Computed values

crystal; symmetry; case; theory; remark; result
V2Li4F9; P-3c1, #165; -; r2SCAN; the magnetic order is undecided; net magnetic moment 0.33 μB/atom
B2 AgMg; Pm-3m, #221; spin-orbit: if heavy; phonons alone in r2SCAN, at 300 K; -; "phonon-limited resistivity at 300 K in r2SCAN, with any correction for spin-orbit coupling 3.75 μΩ cm; mean free path of electrons at 300 K in r2SCAN, with any correction for spin-orbit coupling 25.9 nm"
Y3InO6; R-3; gap: G0W0; MPB, on r2SCAN with the gap of G₀W₀@r2SCAN; -; shortest wavelength at which a waveguide's dispersion is anomalous 574 nm
La2CoSn4; Amm2; -; r2SCAN, for the best-conducting or the mean polarisation; above a zero of ε1 at 0.53 eV that is too damped to count; energy of the lowest plasmon for the best-conducting or the mean polarisation 13.13 eV